1. Sn2GeSi (11-20) [R3m, no. 160], H-terminated 6.4 Å slab: r2SCAN meta-GGA ionization potential 4.9 eV
2. zinc-blende GaN [F-43m], (110) surface, 4.8 Å film: PBEsol+D3 ionization potential 5.6 eV; vs experiment: GaN (P63mc): ionisation energy 7.5 eV (p-type; sum of electron affinity and band gap)
3. BaZnPF [P4/nmm], (100) surface, 8.3 Å film: HSE06@PBE ionization potential 4.3 eV
4. CdHgBr4 [C2/m, no. 12], freestanding sheet, 2L: PBE+D3(BJ) ionization potential 6.9 eV